First-principles data

Task: estimate the r²SCAN+rVV10 with HSE06 band edges result for an Au-site vacancy (V_Au) in Au2O7Se2 (Pba2) (remark: further charges may be stable).
Answer: number of unpaired electrons (q = +1) 0.00, number of unpaired electrons (q = -1) 0.00 and number of unpaired electrons (q = -2) 1

Q: What does r²SCAN+rVV10 with HSE06 band edges give for a Te-on-Cd antisite defect (Te_Cd) in CdMgTe2 (Pmc21)?
A: The number of unpaired electrons (q = +2) is 0.00, the number of unpaired electrons (q = +1) is 1, the number of unpaired electrons (q = 0) is 0.00 and the number of unpaired electrons (q = -2) is 0.00.